Calculated properties

With HSE06, we obtain for interstitial O near the interface of SiO2 on the polar faces of 4H-SiC (2.0 Å into the amorphous SiO2 from interface 2, the C face, (000-1), of 4H-SiC against SiO2, bonded to 1 O + 1 Si at charge 0, bonded to 2 Si at charge -2) (remark: one site in one model; its rebonding leaves an atom further out short of a bond; its depth differs with its charge) a net magnetic moment (spin only) in charge state -2 of 0.00 Bohr magnetons, a d(O–Si), shortest bond of the O atom, q = -2 of 1.578 Å and an atomic charge of O in the intrinsic atomic orbital basis, charge state -2 of -0.94 e.